Calculations on an O dangling bond (backed by one Si) with added CH3 near the interface of SiO2 on the polar faces of 4H-SiC (3.3 Å into the amorphous SiO2 from interface 1, the Si face, (0001), of 4H-SiC against SiO2) with HSE06 hybrid DFT (remark: one site in one model) yield a total spin magnetic moment (q = +2) of 0.00 μB. With HSE06 hybrid DFT, we obtain for an As dangling bond (backed by two Ga) with added SH near the interface of Al2O3 on As-terminated GaAs(001) (0.7 Å into the GaAs from interface 1, the upper As-terminated (001) face of GaAs against Al2O3) (remark: one site in one model; the passivant doesn't stay bonded at the defect; the defect moves or rebonds away from this site) a total spin magnetic moment (q = 0) of 0.00 μB.